C8H9N3O2S2 in P-1, #2 / r2SCAN+rVV10 / electron mass (at 9° from b) 5.7 m_e / electron mass (at 18° from [101]) 14 m_e / electron mass (at 11° from [10−1]) 19 m_e
Y3Ni8Zn in R3m / r2SCAN meta-GGA / permittivity at 633 nm (ε1) -5.4 / permittivity at 633 nm (ε2) 21
Li2AgBi in F-43m, #216 / r2SCAN meta-GGA / shear modulus 17.7 GPa / Young's modulus 46.8 GPa / Poisson ratio 0.32 / density 7.01 g/cm³ / hydrostatic bulk modulus 44.2 GPa / universal anisotropy index 9.8
Na6Sn2S7 in C2/c, #15 / r2SCAN meta-GGA / energy above hull 17 meV/atom / cohesive energy 3.33 eV/atom / density 2.69 g/cm³ / formation energy with spin-orbit coupling -1.085 eV/atom